Calculated properties

PBE0@PBE run on Hf2S3Se [Cm], sheet, 1 layer finished: calculated band gap = 2.5 eV
PET-OMAD-S+D3(BJ) (machine-learned potential) run on trigonal CdZnSSe [P3m1, No. 156], S_{Se}^{0}, biaxially strained by +1% in the (0001) plane (ordered-cell indices), supercell of 36 atoms, chemical potentials of the pure elements finished: energy of formation = -0.3 eV
DFT-PBE run on Cu3Au-type PtNi3, Vac_{Ni}^{0}, 32-atom simulation cell, Ni-rich chemical potentials finished: energy of formation = 1.3 eV
DFT (LDA) run on Cu [Fm-3m], (110) surface, 3.8 Å film (remark: doubtful) finished: average DOS within approximately ±0.2 eV of the Fermi level = 0.356 states/eV per atom
MACE-MPA-0 (machine-learned potential) run on anosovite-type tantalum(V) nitride, (0 0 1) face, 5.1 Å thick finished: surface energy = 1.8 J/m^2
DFT-PBEsol run on rhombohedral Hf2Zr2C3N [R-3m, No. 166] finished: average DOS within approximately ±0.2 eV of the Fermi level = 0.151 states/eV per atom
PBE0@PBE run on In2GaAlO6 [R3] finished: calculated band gap = 4.5 eV
DFT-PBEsol run on monoclinic Bi4PO4Cl [C2/m, No. 12], (0 1 0) face, 7.7 Å thick finished: CBM depth below vacuum = 3.6 eV